Calculations on Ba3CuAu3 (Imm2) with DFT-r2SCAN yield an interband ε2 at 3 eV of 5.4 and an interband ε2 at 5 eV of 4.5. Calculations on Ag2 Au1 Sn1 Te4 (I4̄2m) with r2SCAN+rVV10 yield an interband ε2 at 3 eV of 6.6 and an interband ε2 at 5 eV of 9.1. With DFT-r2SCAN, we obtain for Au1 Fe1 Sn2 (P3̄m1) an interband ε2 at 0.5 eV of 72, an interband ε2 at 0.75 eV of 49, an interband ε2 at 1 eV of 37, an interband ε2 at 1.25 eV of 37, an interband ε2 at 1.5 eV of 33 and an interband ε2 at 2 eV of 26. With DFT-r2SCAN, we obtain for YPd2Ge2 (P4/nmm) an interband ε2 at 3 eV of 8.3 and an interband ε2 at 5 eV of 7.2. Calculations on Pd8PtSb2 (C2/m) with DFT-r2SCAN yield an interband ε2 at 0.5 eV of 101, an interband ε2 at 0.75 eV of 63, an interband ε2 at 1 eV of 42, an interband ε2 at 1.25 eV of 32, an interband ε2 at 1.5 eV of 25 and an interband ε2 at 2 eV of 18. Calculations on IrPt3Si4 (Pm) with DFT-r2SCAN yield an interband ε2 at 3 eV of 16 and an interband ε2 at 5 eV of 14. With DFT-r2SCAN, we obtain for Ru5GaAl4 (P4/mmm) an interband ε2 at 3 eV of 12 and an interband ε2 at 5 eV of 5.7. Calculations on MnPt4Al3 (R-3m) with DFT-r2SCAN yield an interband ε2 at 0.5 eV of 92, an interband ε2 at 0.75 eV of 67, an interband ε2 at 1 eV of 30, an interband ε2 at 1.25 eV of 15, an interband ε2 at 1.5 eV of 13 and an interband ε2 at 2 eV of 8.9.